Task: estimate the HSEsol+SOC result for the (100) surface of Ag2AuVS4 (I-42m) (5.5 Å film).
Answer: calculated band gap 1.7 eV